Calculated properties

formula & case & method & remark & isotropic ⁶⁹Ga hyperfine interaction A_iso [MHz] & principal hyperfine parameter Aii(⁶⁹Ga), smallest by absolute value [MHz] & principal value of A(⁶⁹Ga) with the second-largest magnitude [MHz] & ⁶⁹Ga hyperfine principal value (largest in magnitude) [MHz] \\
\hline
amorphous Ga2O3 (a-Ga2O3) & Ga atom (neighbours O at 1.86, 1.90, 1.92, 1.97 and 1.99 Å; nearest metal Ga at 2.95 Å; 3.68 Å from the defect) at an O vacancy holding one H (charge 0; as H on metal; the missing O was bonded to 3 Ga; nearest metals Ga at 1.9 Å, Ga at 2.2 Å, Ga at 2.3 Å, Ga at 3.0 Å and Ga at 3.5 Å) & HSE06 on r2SCAN geometries & not checked against measurements; a learned potential made the glass; this method's Ga and In couplings were 30 to 70% too small in two measured radicals; the isotropic part lacks core polarization; this form is never the stable one in HSE06 & 34.9 & 32.5 & 33.1 & 39.0 \\
a-In-Ga-O (cation ratio In:Ga = 3:1) & Ga atom (neighbours O at 1.85, 1.85 and 1.91 Å; nearest metal In at 3.16 Å; 1.86 Å from the defect) with the most spin in its sphere at an O vacancy with one H 2.6 Å away (charge 0; as H on metal; the missing O was bonded to 2 In and 1 Ga; the metals nearest to the vacant site are Ga at 1.9 Å, In at 2.3 Å, In at 2.3 Å, Ga at 3.0 Å and In at 3.4 Å) & DFT-r2SCAN & not checked against measurements; a learned potential made the glass; this method's Ga and In couplings were 30 to 70% too small in two measured radicals; the isotropic part lacks core polarization; this form is never the stable one in HSE06 & 2164 & 2091 & 2094 & 2306 \\
amorphous In-Ga-Zn oxide (In:Ga:Zn = 2:1:1) & Ga atom (neighbours O at 1.81, 1.84 and 1.92 Å; H at 1.57 Å; nearest metal Zn at 3.03 Å; 1.57 Å from the defect) at an O vacancy with one H 2.4 Å away (charge 0; as H on metal; the missing O was bonded to 1 In and 2 Ga; the metals nearest to the vacant site are In at 1.8 Å, In at 2.4 Å, Ga at 2.6 Å, Zn at 3.0 Å and Ga at 3.5 Å) & LAK on r2SCAN geometries & not checked against measurements; a learned potential made the glass; the isotropic part lacks core polarization; this form is never the stable one in HSE06 & 35.3 & 30.3 & 31.1 & 44.5 \\
a-Ga-Zn-O (cation ratio Ga:Zn = 1:1) & Ga atom (neighbours O at 1.81, 1.88, 1.92, 2.04 and 2.08 Å; nearest metal Ga at 2.88 Å; 4.88 Å from the defect) at an O vacancy (charge +1; the missing O was bonded to 2 Ga and 1 Zn; nearest metals Ga at 1.6 Å, Ga at 2.0 Å, Zn at 2.4 Å, Zn at 3.1 Å and Zn at 3.2 Å) & DFT-r2SCAN & not checked against measurements; a learned potential made the glass; this method's Ga and In couplings were 30 to 70% too small in two measured radicals; the isotropic part lacks core polarization; this form is never the stable one in HSE06 & 36.3 & 33.0 & 33.6 & 42.1 \\
a-Ga-Zn-O (cation ratio Ga:Zn = 2:1) & Ga atom (neighbours O at 1.83, 1.85 and 1.93 Å; nearest metal Zn at 2.96 Å; 1.9 Å from the defect) with the most spin in its sphere at an O vacancy holding one H (charge 0; as H on metal; the missing O was bonded to 2 Ga and 1 Zn; nearest metals Ga at 1.7 Å, Ga at 1.9 Å, Zn at 2.0 Å, Zn at 3.1 Å and Ga at 3.3 Å) & DFT-r2SCAN & not checked against measurements; a learned potential made the glass; it may ionize in a larger cell; this method's Ga and In couplings were 30 to 70% too small in two measured radicals; the isotropic part lacks core polarization; this form is never the stable one in HSE06 & 2960 & 2881 & 2883 & 3116 \\
a-Ga-Zn-O (cation ratio Ga:Zn = 1:5) & Ga atom (neighbours O at 1.81, 1.82, 1.88 and 1.90 Å; nearest metal Zn at 2.83 Å; 3.18 Å from the defect) at an O vacancy (charge +1; the missing O was bonded to 1 Ga and 3 Zn; nearest metals Ga at 1.7 Å, Zn at 2.0 Å, Zn at 2.6 Å, Zn at 2.8 Å and Ga at 3.2 Å) & DFT-r2SCAN & not checked against measurements; a learned potential made the glass; this method's Ga and In couplings were 30 to 70% too small in two measured radicals; the isotropic part lacks core polarization; this form is never the stable one in HSE06 & -24.3 & -23.3 & -24.5 & -25.3 \\
amorphous InGaZnO4 (a-InGaZnO4) & Ga atom (neighbours O at 1.77, 1.83 and 1.88 Å; nearest metal In at 2.85 Å; 2.5 Å from the defect) at an O vacancy holding one H (charge 0; as H on metal; the missing O was bonded to 1 In, 1 Ga and 2 Zn; nearest metals Zn at 2.0 Å, Zn at 2.0 Å, Ga at 2.5 Å, In at 2.6 Å and Ga at 3.3 Å) & DFT-r2SCAN & not checked against measurements; a learned potential made the glass; this method's Ga and In couplings were 30 to 70% too small in two measured radicals; the isotropic part lacks core polarization; this form is never the stable one in HSE06 & 402 & 361 & 365 & 481 \\
amorphous In-Ga-Zn oxide (In:Ga:Zn = 3:1:1) & Ga atom (neighbours O at 1.89, 1.95, 2.04, 2.05, 2.08 and 2.22 Å; nearest metal Ga at 2.89 Å; 6.03 Å from the defect) at an O vacancy holding one H (charge 0; as H on metal; the missing O was bonded to 2 In and 2 Zn; nearest metals Zn at 1.9 Å, In at 2.3 Å, In at 2.3 Å, Zn at 2.5 Å and Zn at 3.1 Å) & HSE06 on r2SCAN geometries & not checked against measurements; a learned potential made the glass; it may ionize in a larger cell; this method's Ga and In couplings were 30 to 70% too small in two measured radicals; the isotropic part lacks core polarization; this form is never the stable one in HSE06 & 144 & 140 & 141 & 151 \\
a-In-Ga-O (cation ratio In:Ga = 1:5) & Ga atom (neighbours O at 1.86, 1.91, 2.02 and 2.07 Å; nearest metal Ga at 2.82 Å; 1.81 Å from the defect) with the most spin in its sphere at an O vacancy with one H 3.3 Å away (charge 0; as H on metal; the missing O was bonded to 3 Ga; the metals nearest to the vacant site are Ga at 1.4 Å, Ga at 1.8 Å, Ga at 2.2 Å, Ga at 3.2 Å and Ga at 3.6 Å) & DFT-r2SCAN & not checked against measurements; a learned potential made the glass; this method's Ga and In couplings were 30 to 70% too small in two measured radicals; the isotropic part lacks core polarization; this form is never the stable one in HSE06 & 1765 & 1703 & 1704 & 1888 \\
amorphous Ga-Zn oxide (Ga:Zn = 5:1) & Ga atom (neighbours O at 1.87, 1.87, 1.91 and 1.97 Å; nearest metal Ga at 2.69 Å; 4.82 Å from the defect) at an O vacancy holding one H (charge 0; as H on metal; the missing O was bonded to 3 Ga; nearest metals Ga at 1.5 Å, Ga at 2.9 Å, Ga at 3.1 Å, Ga at 3.2 Å and Ga at 3.3 Å) & DFT-r2SCAN & not checked against measurements; a learned potential made the glass; this method's Ga and In couplings were 30 to 70% too small in two measured radicals; the isotropic part lacks core polarization; this form is never the stable one in HSE06 & 641 & 605 & 612 & 707 \\